Calculations on Ag4Zn2Si2Se3S5 (space group P1) with rev-vdW-DF2 (remark: doubtful: it includes the strain energy of another functional's geometry) yield an enthalpy of mixing ΔH_mix from the Pmn21 end members Ag2ZnSiS4 and Ag2ZnSiSe4 of 0.089 meV/atom.